DFT results

optB88-vdW//rev-vdW-DF2 run on reaction SiHCl₃* → SiCl₃* + H* on Ni-terminated δ-Ni₂Si(100) (axes b < a < c) precovered with 5.7 CO per nm², 1.05 nm² cell (remark: the same calculation in rev-vdW-DF2 missed its lab check on clean surfaces' barriers; the layer rearranges into a higher form than its reference, and a lower one may exist) finished: energy of the transition state relative to the gas-phase reactant = -0.54 eV, energy of the transition state less that on the clean surface, both relative to the gas = 0.94 eV